Simulation summary

the (11-20) C2N2NbZr3 surface (R-3m) (thickness t = 8.1 Å) was studied in DFT (PBEsol), where its computed electronic band gap equals 0.0 eV.